thorium nickel copper silicide ThNiCuSi2 in I-4m2, #119, (1 0 3) facet, no spin by PBEsol -> surface formation energy 1.6 J m⁻²